DFT results

amorphous InGaZnO4 of low density (5.24 g/cm³), Ga atom (bonded to 4 O; 3.83 Å from the defect) at an O vacancy holding one H (charge -1; as H on metal; the missing O was bonded to 1 In, 1 Ga and 1 Zn; nearest metals Ga at 1.8 Å, Zn at 2.1 Å, In at 2.3 Å, Zn at 2.9 Å and Zn at 3.2 Å) by r²SCAN (remark: such values missed their lab check; a learned potential made the glass; it may ionize in a larger cell; metals trap two of the electrons, and in HSE06 such forms are almost never as stable as charge +1) => C_Q (e²qQ/h) of ⁷¹Ga 11.1 MHz, quadrupolar asymmetry parameter ηQ 0.28